Task: estimate the rev-vdW-DF2 result for the band of the C-H stretch of CH3 bonded to N (the 2nd highest in wavenumber of 3 such; one mode per cell) at the reacting site before the step NMe2* + H* → HNMe2 (earlier: HNMe2 dissociates at a bond to H) on adsorbate-free Ir(111) (lateral cell size 1.0 nm²) (remark: not checked against measurements).
Answer: infrared intensity (per cell, field normal to the surface) 1.0 km/mol

Task: estimate the binary-encounter-Bethe (BEB) theory on G0W0 levels//ωB97X-D3(BJ) result for gaseous TiCp2Me2 (name: bis(cyclopentadienyl)dimethyltitanium) (remark: not checked against measurements).
Answer: peak total electron-impact ionization cross section 35.9 Å² and electron energy at the peak of the ionization cross section 70 eV

Task: estimate the PBE0-D3(BJ)/SMD//B3LYP-D4 with no outer waters result for the aqueous conversion of [AsO(C2H3O2)2(OH)2]⁻ (trigonal bipyramidal, singlet, ligand bound by 2 carboxyl O) to [As(C2H3O2)2(OH)4]⁻ (octahedral, singlet, ligand bound by 2 carboxyl O) (balanced by liquid water; ligand, in any protonation state: acetate) (remark: not checked against measurements).
Answer: standard Gibbs energy change at 25 °C 8.5 kJ/mol

Q: What does LAK on r2SCAN geometries give for an O vacancy holding one H (charge 0; as H on metal; the missing O was bonded to 1 Ga and 2 Zn; nearest metals Zn at 1.2 Å, Ga at 1.7 Å, Zn at 2.5 Å, Zn at 3.3 Å and Ga at 3.4 Å) in amorphous Ga-Zn oxide (Ga:Zn = 1:2) (remark: not checked against measurements; a learned potential made the glass; it may ionize in a larger cell; this form is never the stable one in HSE06)?
A: The standard deviation of the whole ESR pattern from In, Ga and H hyperfine splittings is 78.5 mT, the standard deviation of the whole ESR pattern from In, Ga and H hyperfine splittings (without the nucleus that adds most) is 3.7 mT and the participation ratio of the spin (as a share of a cell of about 160 atoms) is 0.045.

Q: What does ωB97X-D3(BJ) give for the homogeneous gas reaction ScBr3 + GeH2 → Sc(GeH2Br)Br2 (bond insertion)?
A: The Sc-Br distance (reacting bond in the first reactant) is 2.41 Å, the Sc-Br Mayer bond order (reacting bond in the first reactant) is 1.12 and the Hirshfeld charge on the Sc in the first reactant is 0.59 e.

Task: estimate the ωB97M-V/SMD//B3LYP-D4 result for aqueous-phase scission of the gallium–nitrogen bond in Ga(OH)F(H2O)-NHGa(OH)2(H2O) (a molecular model for GaN) by HCl (reactants plus 3 explicit H2O, preformed etchant complex conc. 1 M, incoming group attaches to the metal first) (remark: this method missed its lab check; includes the metal's uptake of water; the metal may hold too few waters; forms with a further bridge, which can be much lower, were left out).
Answer: electronic energy of the reactant complex relative to the separated reactants -118.0 kJ/mol, electronic energy of the first transition state relative to the separated reactants (Ga-Cl forms) -88.0 kJ/mol, electronic energy of the intermediate relative to the separated reactants (with the bond whole and a new group other than water on the metal) -116.2 kJ/mol, electronic energy of the second transition state relative to the separated reactants (Ga-N breaks) -54.1 kJ/mol and electronic energy of the product complex relative to the separated reactants -130.5 kJ/mol

Task: estimate the G0W0@ωB97X-D3(BJ)//ωB97X-D3(BJ) result for gaseous As(OMe) (name: methoxoarsenic) (remark: not checked against measurements).
Answer: binding energy of occupied level 7 (counted from the highest, with levels of like energy grouped) 15.1 eV, binding energy of occupied level 8 (counted from the highest, with levels of like energy grouped) 15.7 eV, binding energy of occupied level 9 (counted from the highest, with levels of like energy grouped) 16.0 eV, binding energy of occupied level 10 (counted from the highest, with levels of like energy grouped) 18.1 eV, binding energy of occupied level 11 (counted from the highest, with levels of like energy grouped) 19.3 eV and binding energy of occupied level 12 (counted from the highest, with levels of like energy grouped) 22.8 eV

Task: estimate the HISS result for Fe on Ga's site with added H near the interface of Si3N4 on the polar faces of GaN (d = 3.2 Å into GaN, interface 1: Ga-polar GaN(0001)/Si3N4) (remark: one site in one model; its depth differs with its charge; not checked against measurements).
Answer: binding energy (positive if bound) relative to a free H atom (charge 0 before and after) 2.83 eV, binding energy (positive if bound) relative to a free H atom (charge -1 before and after) 0.91 eV, binding energy (positive if bound) relative to a free H atom (Fermi level at mid-gap of GaN) 2.83 eV and binding energy (positive if bound) relative to a free H atom (Fermi level at the CBM of GaN) 1.30 eV

Q: What does rev-vdW-DF2 give for Mo5Si3 deposition via 5 Mo(CO)6(g) + 3 SiH3CH3(g) → Mo5Si3(s) + 30 CO(g) + 3 H2(g) + 3 CH4(g) (remark: this method missed its lab check, putting depositions too far uphill)?
A: The electronic reaction energy is 21.00 eV, the reaction free energy with each gas at 1 bar (200 °C) is 0.97 eV, the reaction free energy with each gas at 1 bar (300 °C) is -2.87 eV and the reaction free energy with each gas at 1 bar (400 °C) is -6.66 eV.

Q: What does PBEsol ΔSCF on r2SCAN+rVV10 geometries give for an O atom (in C5HF6O2, which has no bond to the surface; bonded to C; accepting an H bond from N; one of 2 alike) of reacted hexafluoroacetylacetone (enol) (split into C5HF6O2 (with no bond to the surface) and H (on N)) on NH2/NH3-terminated GaN(0001) (3:1, one adsorbate on each top Ga atom) (adsorbed at a surface density of 0.95 × 10¹⁴ per cm²) (remark: its lab check passed, but had no case like this; the slab has an unscreened polarization field; the slab's own field lowers the top's lines by roughly 0.2 eV against the substrate's; other products may be lower)?
A: The core-level O 1s binding energy (from the vacuum level of the adsorbate-free surface, calibrated to one measured line) is 535.30 eV.

Q: What does r2SCAN give for Ge at the Σ5 (310)[001] symmetric tilt grain boundary in fcc Rh (one solute atom per 0.91 nm²) (remark: not checked against measurements)?
A: The free-surface segregation energy from a substitutional site in bulk Rh (negative if bound) (solute at its most stable site on either fracture surface) is -1.60 eV.

Task: estimate the PBEsol result for the band of the symmetric Mo-N stretch of N bonded to C and three Mo (mixed with the motion of the slab's own bonds; one mode per cell) at the reacting site after the step NMe2* → NMe* + CH3* (earlier: NMe2 is adsorbed alone) on adsorbate-free Mo(110) (lateral cell size 1.1 nm²) (remark: the product may have lower forms).
Answer: mean length of the stretching bonds 2.094 Å

Q: What does r2SCAN+rVV10 give for one germanium atom adsorbed on a 1T-phase HfS2 monolayer (remark: this method missed its lab check on barriers; may depend on the cell and k-mesh)?
A: The hopping diffusion barrier in the easiest direction is 0.478 eV.

Q: What does ωB97M-V/SMD//B3LYP-D4 give for the oxidation of the Si–H bond in the silicon cluster model Si(SiH3)3–H by HO2⁻ in aqueous solution (1 additional explicit water molecule(s), etchant 1 mol/L, stepwise oxidation) (remark: this method missed its lab check; probably too high, as this functional overestimates saddles with a long O-O bond; with so few waters the barrier may be far off)?
A: The Gibbs energy barrier at 25 °C (largest rise from the reactants or any minimum reached first) is 85.7 kJ/mol, the log10 of the Eyring rate per bond in s⁻¹ (25 °C, 1 mol/L of etchant) is -2.2 and the log10 of the second-order Eyring rate constant per bond in L mol⁻¹ s⁻¹ (25 °C, dilute limit) is -2.2.

Q: What does HSE06 (relaxed in HSE06) give for interstitial H in amorphous In-Ga-Sn oxide (In:Ga:Sn = 4:1:1) (mean over samples, Fermi level at the conduction band minimum, against ½H2) (remark: a learned potential made the glass; not checked against measurements)?
A: The formation energy at the most stable site (charge +1) is -1.53 eV and the formation energy at the most stable site (charge -1, counting only the hydride at -1) is 1.05 eV.

Q: What does r2SCAN give for an O atom (bonded to 1 In and 2 Ga; 2.93 Å from the defect) at an O vacancy holding two H (charge +2; as one H on metal and a hydroxyl; the missing O was bonded to 1 In, 1 Ga and 1 Zn; nearest metals Ga at 2.0 Å, In at 2.2 Å, Zn at 2.2 Å, Ga at 3.2 Å and Ga at 3.8 Å) in non-crystalline In–Ga–Zn oxide with [In]:[Ga]:[Zn] = 1:4:1 (remark: not checked against measurements; a learned potential made the glass; without the cell's charged background, about 0.2 eV higher per unit of positive charge; with the core hole its sign may differ)?
A: The initial-state O 1s binding-energy shift (relative to its element's mean in the defect-free film) is 0.44 eV and the initial-state O 1s binding-energy shift (relative to the same atom without the defect) is 0.25 eV.